Simulation summary

| Compound | Symmetry | System | Theory | Calculated lowest direct bandgap [eV] |
|---|---|---|---|---|
| GaScN₂ | R3m | on the lattice of InGaN2 | GGA-PBE | 1.857 |